DFT results

BaNiO2, thin film exposing the (100) face, approximately 14 Å thick | vdW-DF-cx | IP 2.92 eV
Li3LaAs2, thin film exposing the (10-10) face, approximately 11 Å thick, with Ag on the outermost Li sites | hybrid DFT (HSE06) | IP 5.04 eV
YBiSe (P4/nmm, tetragonal), (100) surface plane, 4.2-Å-thick slab | DFT-PBEsol | IP 4.77 eV
orthorhombic BeSiN2, (100) surface plane, 12.4-Å-thick slab | BEEF-vdW | IP 6.00 eV
Fr2SnI4 (I4/mmm, tetragonal), (001) surface plane, 9.6-Å-thick slab | hybrid DFT (HSE06) | IP 4.47 eV
Y2VAsO8 (I-4m2, tetragonal), (100) surface plane, 3.5-Å-thick slab | EV93 | IP 6.60 eV
Ge2AlTaO6, two-dimensional crystal | hybrid DFT (HSE06) | IP 6.55 eV
MgPbBr4 (P2/m, monoclinic), two-dimensional crystal, 1-layer slab | DFT (LDA) | IP 6.83 eV
NbO2I (Pnma, orthorhombic), two-dimensional crystal, number of layers: 2 | r2SCAN+D3(BJ) | IP 5.91 eV
BaHo2PdO5 (P4/mbm, tetragonal), (101) surface plane, 4.3-Å-thick slab | DFT-PBEsol | IP 3.53 eV
K3H2F (Immm, orthorhombic), (100) surface plane, 5.8-Å-thick slab | DFT-PBEsol | IP 3.43 eV
ordered AgIn0.5Ga0.5SeTe (C2, monoclinic), (100) surface plane, 6.2-Å-thick slab | hybrid DFT (HSE06) (remark: doubtful: the cells may differ in a second way, such as a distortion that only some of them made, so their differences needn't come from the stated change) | IP 5.80 eV
BeTl2SiTe4, thin film exposing the (100) face, roughly 8 angstroms thick, using the ordered phase's crystallographic axes, outermost tellurium atoms replaced by sulfur | DFT-PBEsol | IP 5.79 eV
CsThS2F (P2_1/m, monoclinic), (100) surface plane, 7.9-Å-thick slab | SCAN | IP 5.38 eV
Sr2AgBi (Fm-3m), (110) surface, 11.2 Å film | HSE12s | IP 2.99 eV
SbAsTe3 (Pnma), sheet, 1 layer | TASK | IP 4.71 eV
K2PbSnAs2 (P3m1, trigonal), (11-20) surface plane, 10.5-Å-thick slab | DFT (r2SCAN) | IP 3.56 eV
NaNiO2 (Pmmn, orthorhombic), (010) surface plane, 9.0-Å-thick slab | r2SCAN+rVV10 | IP 4.21 eV
CaPb2Te3 (P-3m1), (10-10) surface, 11.8 Å film | DFT-PBEsol | IP 4.85 eV
CdSiN2 (I-42d, tetragonal), (110) surface plane, 16.9-Å-thick slab | HISS+SOC | IP 6.64 eV
Sb2S3, neutral point defect V_S (site 2 of 3) in a sheet, periodic cell with 30 atoms | DFT (r2SCAN) | IP 5.01 eV
ordered Ga0.6Al0.4As0.6Sb0.4 (Cm, monoclinic), (010) surface plane, 4.1-Å-thick slab | DFT (r2SCAN) | IP 5.40 eV
MgCdS2 (Pmmn), (010) surface, 7.9 Å film | hybrid DFT (HSE06) | IP 5.85 eV
CaSbO4 (P-1, triclinic), (100) surface plane, 15.4-Å-thick slab | HSEsol | IP 7.81 eV
Sr2SeBr2, point defect S_Br in a sheet, 1 of 14 replaced | DFT (r2SCAN) (remark: doubtful) | IP 6.90 eV
ordered W0.5Mo0.5S1.5Se0.5, two-dimensional crystal | DFT (r2SCAN) (remark: doubtful) | IP 6.06 eV
BaCoTe2O8 (C2/m, monoclinic), (100) surface plane, 8.5-Å-thick slab | mTASK (remark: doubtful) | IP 5.56 eV
ordered Ga2Se1.5Te1.5 (Cm, monoclinic), (010) surface plane, 6.1-Å-thick slab | hybrid DFT (HSE06) | IP 6.05 eV
Hf2N2Se (Immm, orthorhombic), (100) surface plane, 3.6-Å-thick slab | DFT (r2SCAN) | IP 5.26 eV
PbMn2Cl6 (P-31m, trigonal), (10-11) surface plane, 12.4-Å-thick slab | SOGGA | IP 5.95 eV
Pb4SnS3Se2 (Imm2), (100) surface, 8.4 Å film | revTPSS | IP 4.58 eV
Na2CdSTe (P3m1), (11-20) surface, 9.1 Å film | MS-PBEl | IP 4.67 eV